formula & space group & case & theory & remark & result \\
\hline
monoclinic HfO$_2$, space group P21/c, doped with aluminum (6.25% of cation sites) and containing 1.56% compensating oxygen vacancies & - & in-plane lattice fixed to the polar phase's (111) plane at -1% biaxial strain, most stable orientation of this phase, one Hf$_{30}$Al$_2$O$_{63}$ special quasirandom structure & r²SCAN+rVV10 & not checked against measurements; the monoclinic phase is strongly distorted & shortest pseudocubic lattice parameter 5.026 angstrom; intermediate axis length of the pseudocubic unit cell 5.115 angstrom; longest pseudocubic lattice parameter 5.327 angstrom \\
amorphous InGaZnO4 (cooled at 3 K/ps) & - & O atom (bonded to 1 In, 1 Ga and 1 Zn at 1.83 to 2.21 Å), defect-free, quenched sample 7 & r²SCAN & such values missed their lab check; a learned potential made the glass & NQCC C_Q for ¹⁷O 3.33 MHz; asymmetry parameter of the nuclear quadrupole interaction 0.46 \\
Sb single atom on defective free-standing 1H-WSe$_2$ monolayer with a seven-atom vacancy (1 W + its 6 Se neighbours) & - & - & RPBE on r²SCAN+rVV10 geometries & the same calculation in r2SCAN+rVV10 missed its lab check; the empty opening is metastable & E$_b$ at the lowest-energy site, relative to the free atom (positive = bound) 5.63 eV; energy of the most strongly bound site measured from the adatom state on the pristine sheet -5.71 eV \\
gaseous CFBr3⁻ & - & doublet, anion of: tribromofluoromethane & ωB97X-D3(BJ) & - & C-F internuclear distance 1.340 angstrom; shortest center-to-ligand C-Br distance 1.960 angstrom; maximum C–Br distance (central atom to ligand) 2.574 angstrom; smallest ∠(Br–C–Br) 110 °; widest Br–C–Br angle 114 °; smallest Br–C–F bond angle 104 ° \\
Ca-doped, O-deficient tetragonal HfO$_2$ (P42/nmc) with Ca on 6.25% of cation sites and compensating vacancies on 3.12% of O sites & - & in-plane lattice fixed to the polar phase's (001) plane at +2% biaxial strain, most stable orientation of this phase, one Hf$_{30}$Ca$_2$O$_{62}$ special quasirandom structure & r²SCAN+rVV10 & the tetragonal cell is distorted, and is tetragonal only on average & mean BEC of Ca 2.52 e; mean BEC of Hf 5.15 e; mean BEC of O -2.57 e \\
gas-phase dissociative ionization e⁻ + Mo(CO)2(PMe3) → Mo(CO)2 + PMe3⁺ + 2 e⁻ & - & - & B2GP-PLYP-D3(BJ)//ωB97X-D3(BJ) & not checked against measurements; a ground state's spin is unsure & thermodynamic energy threshold E$_{thr}$ at 0 K 10.50 eV \\
molybdenum & Im$\bar{3}$m, no. 229 & pair of substitutional titanium (replacing molybdenum) and interstitial oxygen atoms, 108-site cell, d$_{pair}$ = 3.53 Å, 2 host neighbors in common, CN(O–Mo) = 6 & RPBE on rescaled r²SCAN geometries & not checked against measurements & binding energy E$_b$ (positive values indicate an attractive interaction) 0.045 eV \\
wurtzite AlN with Be on 12.5% of the cation sites and compensating vacancies on 4.17% of the N sites & - & zero external stress, random alloy modelled by one Al$_{42}$Be$_6$N$_{46}$ SQS & r²SCAN+rVV10 & - & clamped static relative permittivity perpendicular to the c axis 7.70; ε$_{zz}$ (static, z ∥ c) at constant strain 9.30 \\
SrTiO3 & Pm-3m & cubic perovskite structure, in tension along [100], other stresses relaxed & r²SCAN & in r2SCAN the structure is unstable, or nearly so, even before it's strained & transverse strain perpendicular to the loading direction and to [010] at 30% tensile strain -4.0 % \\
H$_2$ on C$_2$H$_5$/Ru(0001) at a precoverage of 5.9 C$_2$H$_5$/nm² & - & A = 1.02 nm² & rev-vdW-DF2 & this method missed its lab check on clean surfaces; a stray imaginary mode, so a lower structure may lie near; an adsorbed state may be short-lived; it may split as it lands; it binds differently on the clean surface & ΔE$_{ads}$ relative to the clean surface (positive = weaker adsorption) 0.45 eV \\
amorphous indium gallium zinc oxide with an atomic ratio of In:Ga:Zn = 3:1:2 & - & In atom (bonded to 6 O at 2.10 to 2.36 Å), quenched structure 6, no defects & LAK on r²SCAN geometries & such values missed their lab check, which had only other elements; a learned potential made the glass & C_Q(¹¹⁵In) -105 MHz \\
reaction SiOBr$_2$(g) + e⁻ → SiOBr⁺(g) + Br⁻(g) + e⁻ & - & - & CCSD(T)//ωB97X-D3(BJ) & not checked against measurements & thermodynamic energy threshold E$_{thr}$ at 0 K 9.27 eV \\